{"compound": "RbFeCl3·2H2O", "space_group": "Pcca", "method": "r2SCAN+U and HSE06", "static dielectric constant κ": 8.9}
{"compound": "AuGd3O6", "space_group": "P-1", "method": "r2SCAN and HSE06", "static dielectric constant κ": 16.3}
{"compound": "Mo3WTe2Se6", "space_group": "P3m1", "method": "r2SCAN and r2SCAN+rVV10", "static dielectric constant κ": 14.2}
{"compound": "FeBaN2", "space_group": "Cmce", "method": "r2SCAN and HSE06", "static dielectric constant κ": 20.9}